Calculated properties

Crystal	Space group	Functional	Result
Ti₂Pt₉Zn	P4/mmm	DFT (r2SCAN)	density of states at the Fermi level with spin-orbit coupling 0.58 per eV per atom; cohesion energy calculated with SO coupling 5.52 eV/atom
KFeZrSe₃	P2₁/m	r2SCAN+rVV10	mean Bader atomic volume of potassium 20.9 Å3; mean Bader atomic volume of iron 13.4 Å3; mean Bader atomic volume of zirconium 13.7 Å3; mean Bader atomic volume of selenium 32.8 Å3
Mg2Ni3Ga	R-3m	DFT (r2SCAN)	nickel 3d density of states at the Fermi energy per eV per nickel atom 0.44; gallium 4s density of states at the Fermi energy per eV per gallium atom 0.039; gallium 4p density of states at the Fermi energy per eV per gallium atom 0.27
Cu₂PdO₄	P-1	DFT (r2SCAN)	electron effective mass m_e* at 7° to [101] 0.46 m_0; electron effective mass m_e* at 26° to [10−1] 0.90 m_0; m_e* at 15° from the (010) plane normal 1.5 m_0
perovskite KCoF3	Pm-3m	r2SCAN+U	absolute value of the nuclear quadrupole coupling constant of cobalt 99.2 MHz; Co NQR frequency ν_NQR (highest line) 21.3 MHz; principal EFG component V_zz at the F site 8.84 ×10²¹ V/m²; EFG asymmetry parameter η at the F site 0.17
CaNiPdO₄	Imma	r2SCAN+U	mean Ni spin moment together with the spin it induces in its surroundings 2 μ_B
MnPd6Cu2	C2/m	DFT (r2SCAN)	log-log slope of magnetic moment versus volume 0.37; modulus of hydrostatic compression 168 GPa
Cs₂Sn₃Sb₂S₁₀	P2₁/c	r2SCAN+rVV10	5p-projected electron count per Cs site in the occupied bands 6.0; cesium 5p band centre (filled states only, valence band top at zero) -7.14 eV; 5s-projected electron count per Sn site in the occupied bands 1.2; tin 5s band centre (filled states only, valence band top at zero) -7.75 eV; 5p-projected electron count per Sn site in the occupied bands 2.0; 5s-projected electron count per Sb site in the occupied bands 1.8
Cs₂H₃AsSeO₈	P-1	DFT (r2SCAN)	volume per atom 17.0 Å3/atom
KAuI₄	P2₁/c	r2SCAN+rVV10	computed bandgap energy 0.43 eV
TiNbMo₄	Cmmm	DFT (r2SCAN)	E_f -0.14 eV/atom
LaScNi₂P₂	P-3m1	DFT (r2SCAN)	shear elastic modulus 61.9 GPa; modulus of elasticity 160 GPa; Poisson's ratio (μ) 0.29; calculated density 6.01 g/cm3; modulus of hydrostatic compression 124 GPa; universal anisotropy 0.43
La10Bi3Te3	P-62m	r2SCAN+rVV10	6p-projected electron count per Bi site in the occupied bands 3.5; Bi 6p-band center vs. E_F (occupied states) -2.48 eV; 5s-projected electron count per Te site in the occupied bands 1.6; Te 5s-band center vs. E_F (occupied states) -12.10 eV; 5p-projected electron count per Te site in the occupied bands 4.2; Te 5p-band center vs. E_F (occupied states) -4.00 eV
HgIn₂ThBr₆	P1	r2SCAN+rVV10	average partial charge on mercury by Bader partitioning 0.00 e; average partial charge on indium by Bader partitioning 0.71 e; average partial charge on thorium by Bader partitioning 2.45 e; average partial charge on bromine by Bader partitioning -0.64 e
BiBO3	R-3c	r2SCAN shifted to the HSE06 gap	refractive index in the long-wavelength limit 2.09; electronic contribution to the dielectric constant 4.38; 589 nm refractive index 2.16; optical birefringence (λ → ∞) 0.063; birefringence at 589 nm 0.069; reciprocal dispersive power 23
LaYRh4In2	P-6m2	DFT (r2SCAN)	unscreened Drude ħω_p 3.41 eV; unscreened plasma energy (minimum over polarisation directions) 2.91 eV; energy of the lowest plasmon mode 11.63 eV; Q_LSP (−ε′/ε″) at 633 nm 0.24; opaque-surface solar absorptance α_sol 39 %; visible light transmittance of a 10 nm film 23 %